DFT results

Ca6AsN2I3 in C2/m / r²SCAN+rVV10 / calculated minimum vertical band gap in the presence of SOC: 2.29 eV
Ra3CaSn2O6 in P-3m1 / DFT (r2SCAN) / calculated minimum vertical band gap in the presence of SOC: 2.39 eV
BaSrCa2Sb2O in I4mm / r²SCAN+rVV10 / calculated minimum vertical band gap in the presence of SOC: 0.74 eV
ZnAu2O4 in I4_1/amd / DFT (r2SCAN) / calculated minimum vertical band gap in the presence of SOC: 1.73 eV
Ag2AuAlF6 in C2/m / DFT (r2SCAN) / calculated minimum vertical band gap in the presence of SOC: 1.86 eV
Pa2OF8 in C2/m / DFT (r2SCAN) / calculated minimum vertical band gap in the presence of SOC: 3.73 eV
Rb3Ac3ThSe8 in R-3m / r²SCAN+rVV10 / calculated minimum vertical band gap in the presence of SOC: 2.67 eV
PbHg4F10 in I4/m / DFT (r2SCAN) / calculated minimum vertical band gap in the presence of SOC: 2.65 eV
Li2PbTiCl8 in P-1 / r²SCAN+rVV10 / calculated minimum vertical band gap in the presence of SOC: 1.69 eV
BaHgSiSe4 in Ama2 / r²SCAN+rVV10 / calculated minimum vertical band gap in the presence of SOC: 1.96 eV
AlSnO3 in P-31m / DFT (r2SCAN) / calculated minimum vertical band gap in the presence of SOC: 2.64 eV
KSr2Cd2Sb3 in Pnma / r²SCAN+rVV10 / calculated minimum vertical band gap in the presence of SOC: 0.27 eV